DFT results

formula	space group	case	method	remark	result
tetragonal PtNi$_{2}$Pb	I$\bar{4}$m2	-	LDA (VWN)	-	density of states within about 0.2 eV of the Fermi energy 0.794 states/eV per atom; mean Fermi velocity ⟨v$_{F}$⟩ 3.547 10⁵ m/s
hexagonal Nb$_{4}$AuC$_{2}$S	P$\bar{6}$m2	-	DFT (PBEsol)	-	density of states within about 0.2 eV of the Fermi energy 0.384 states/eV per atom; arithmetic mean of the Voigt and Reuss shear moduli 101.9 GPa; modulus of elasticity (Hill average) 264.5 GPa; elastic stiffness c11 347.8 GPa; elastic stiffness c12 109.5 GPa; elastic stiffness c13 180.3 GPa
hexagonal Ti$_{4}$AuSnC$_{2}$	P$\bar{6}$m2	lattice parameters set to V$_{4}$AuSnC$_{2}$ values	DFT (PBEsol)	-	density of states within about 0.2 eV of the Fermi energy 0.589 states/eV per atom
orthorhombic Ca$_{2}$ScO$_{3}$	Immm	-	optB86b-vdW	-	density of states within about 0.2 eV of the Fermi energy 0.280 states/eV per atom
Au2MgZn	P4/mmm	on the lattice of Au2AgZn	DFT (r2SCAN)	-	density of states within about 0.2 eV of the Fermi energy 0.242 states/eV per atom
tetragonal As$_{2}$O$_{2}$Te	I4/mmm	-	LDA (VWN)	-	density of states within about 0.2 eV of the Fermi energy 0.162 states/eV per atom
Mg2PtPd	P4/mmm	-	r2SCAN+rVV10	-	density of states within about 0.2 eV of the Fermi energy 0.209 states/eV per atom; mean Fermi velocity ⟨v$_{F}$⟩ 11.48 10⁵ m/s
BaMgAg	P4/nmm	-	DFT (r2SCAN)	doubtful: the average over energy may be far from the value at the Fermi level itself, and can even change the other way	density of states within about 0.2 eV of the Fermi energy 0.788 states/eV per atom